Sc3CS2 (space group Immm), (010) surface, ending in Sc3CS2 over Sc3CS2 by r²SCAN -> work function 2.87 eV
RhV (space group Cmmm), (010) surface plane, Rh-terminated, with 2 V beneath by r²SCAN -> work function 4.44 eV
CsCl-type IrSc, (100) surface plane, Sc-terminated, with Ir beneath by r²SCAN -> work function 3.79 eV
BaSi2 (space group P6/mmm), (10-11) surface plane, Si-terminated, with Ba beneath by r²SCAN -> work function 3.12 eV
FeB-type CuLa, (001) surface plane, CuLa-terminated, with CuLa beneath by r²SCAN -> work function 2.74 eV
YCo4B (space group P6/mmm), (10-10) surface, ending in Y2Co2 over CoB by r²SCAN -> work function 3.69 eV
CsCl-type HfRu, (110) surface plane, HfRu-terminated, with HfRu beneath by r²SCAN -> work function 4.36 eV
Al2BaSi2 (space group I4/mmm), (103) surface plane, Al-terminated, with Si beneath by r²SCAN -> work function 3.75 eV